DFT results

| Formula | System | Theory | Remark | Result |
|---|---|---|---|---|
| amorphous InGaZnO4 of low density (5.24 g/cm³) | O atom (bonded to 2 In and 2 Zn at 1.92 to 2.21 Å), defect-free, quenched sample 2 | DFT-r2SCAN | such values missed their lab check; a learned potential made the glass | ¹⁷O C_Q -1.87 MHz; asymmetry ηQ of the quadrupole coupling tensor 0.72 |
| amorphous multicomponent oxide with In, Ga and Zn cations in a mole ratio of 4:2:3 | O atom (bonded to 1 In and 2 Ga; 2.51 Å from the defect) at an O vacancy holding two H (charge 0; as two H on metals; the missing O was bonded to 3 In; nearest metals In at 2.0 Å, In at 2.2 Å, In at 2.3 Å, Ga at 3.0 Å and Zn at 3.1 Å) | HSE06 on r²SCAN geometries | such values missed their lab check; a learned potential made the glass | ¹⁷O C_Q 4.37 MHz |
| amorphous multicomponent oxide with In, Ga and Zn cations in a mole ratio of 2:2:1 | O atom (bonded to 2 In and 2 Ga; 3.40 Å from the defect) at interstitial H (charge +1; as a hydroxyl; nearest metals Zn at 2.3 Å, Zn at 2.5 Å, In at 2.7 Å, Ga at 2.9 Å and Ga at 3.0 Å) | DFT-r2SCAN | such values missed their lab check; a learned potential made the glass; includes a lasting rearrangement of the glass | ¹⁷O C_Q -2.17 MHz; asymmetry ηQ of the quadrupole coupling tensor 0.37 |
| amorphous multicomponent oxide with In, Ga and Zn cations in a mole ratio of 3:2:1 | O atom (bonded to 3 In and 1 Ga at 1.92 to 2.44 Å), defect-free, quenched sample 1 | HSE06 on r²SCAN geometries | such values missed their lab check; a learned potential made the glass | ¹⁷O C_Q 3.43 MHz |
| amorphous In-Ga-Zn oxide (In:Ga:Zn = 1:1:4) | O atom (bonded to 2 In and 2 Zn at 1.96 to 2.20 Å), defect-free, quenched sample 4 | LAK on r²SCAN geometries | such values missed their lab check; a learned potential made the glass; the sign means little, as η is near 1 | ¹⁷O C_Q -2.29 MHz |
| amorphous In-Ga-Zn oxide (In:Ga:Zn = 2:1:2) | O atom (bonded to 2 In and 1 Ga; 3.41 Å from the defect) at an O vacancy (charge +2; the missing O was bonded to 2 In and 1 Zn; nearest metals In at 2.3 Å, In at 2.4 Å, Zn at 2.8 Å, In at 2.8 Å and In at 3.1 Å) | LAK on r²SCAN geometries | such values missed their lab check; a learned potential made the glass | ¹⁷O C_Q 4.03 MHz |
| amorphous multicomponent oxide with In, Ga and Zn cations in a mole ratio of 1:2:1 | O atom (bonded to 1 In, 1 Ga and 1 Zn; 2.88 Å from the defect) at an O vacancy holding two H (charge +2; as one H on metal and a hydroxyl; the missing O was bonded to 1 In, 2 Ga and 1 Zn; nearest metals Ga at 1.7 Å, Ga at 2.2 Å, In at 2.4 Å, Zn at 2.5 Å and Zn at 3.6 Å) | DFT-r2SCAN | such values missed their lab check; a learned potential made the glass; the sign means little, as η is near 1 | ¹⁷O C_Q 4.72 MHz; asymmetry ηQ of the quadrupole coupling tensor 0.97 |
| amorphous In-Ga-Zn oxide (In:Ga:Zn = 1:1:2) | O atom (bonded to 1 In and 3 Zn; 3.37 Å from the defect) at interstitial H (charge +1; as a hydroxyl; nearest metals Ga at 2.5 Å, Zn at 2.6 Å, Zn at 2.6 Å, Ga at 2.7 Å and In at 2.7 Å) | HSE06 on r²SCAN geometries | such values missed their lab check; a learned potential made the glass | ¹⁷O C_Q 2.81 MHz |
| amorphous indium gallium oxide with an atomic In:Ga ratio of 1:2 | O atom (bonded to 2 In and 1 Ga; 3.27 Å from the defect) at an O vacancy (charge 0; the missing O was bonded to 1 In and 2 Ga; nearest metals Ga at 1.6 Å, Ga at 1.8 Å, In at 2.2 Å, Ga at 3.2 Å and Ga at 3.5 Å) | DFT-r2SCAN | such values missed their lab check; a learned potential made the glass | ¹⁷O C_Q 4.12 MHz; asymmetry ηQ of the quadrupole coupling tensor 0.79 |
| amorphous multicomponent oxide with In, Ga and Zn cations in a mole ratio of 1:3:2 | O atom (bonded to 2 Ga and 1 Zn; 3.23 Å from the defect) at interstitial H (charge -1; as a hydroxyl; nearest metals Zn at 2.4 Å, Zn at 2.5 Å, Ga at 2.5 Å, Zn at 2.8 Å and In at 3.1 Å) | HSE06 on r²SCAN geometries | such values missed their lab check; a learned potential made the glass; metals trap two of the electrons, and in HSE06 such forms are almost never as stable as charge +1; includes a lasting rearrangement of the glass | ¹⁷O C_Q -4.33 MHz |
| amorphous gallium zinc oxide with an atomic Ga:Zn ratio of 1:2 | O atom (of a hydroxyl; neighbours Ga at 1.89 Å (which has 4 O), Ga at 2.05 Å (5 O); H at 1.008 Å; 1.01 Å from the defect) at interstitial H (charge -1; as a hydroxyl; nearest metals Ga at 2.3 Å, Ga at 2.5 Å, Ga at 2.6 Å, Zn at 3.1 Å and Zn at 3.1 Å) | DFT-r2SCAN | such values missed their lab check; a learned potential made the glass; metals trap two of the electrons, and in HSE06 such forms are almost never as stable as charge +1 | ¹⁷O C_Q 5.54 MHz; asymmetry ηQ of the quadrupole coupling tensor 0.30 |
| amorphous multicomponent oxide with In, Ga and Zn cations in a mole ratio of 2:1:3 | O atom (bonded to 2 In, 1 Ga and 1 Zn; 3.28 Å from the defect) at an O vacancy (charge 0; the missing O was bonded to 1 In, 1 Ga and 2 Zn; nearest metals Zn at 1.7 Å, In at 1.7 Å, Ga at 2.0 Å, Zn at 2.4 Å and Zn at 3.5 Å) | LAK on r²SCAN geometries | such values missed their lab check; a learned potential made the glass; it may ionize in a larger cell; includes a lasting rearrangement of the glass | ¹⁷O C_Q 2.83 MHz |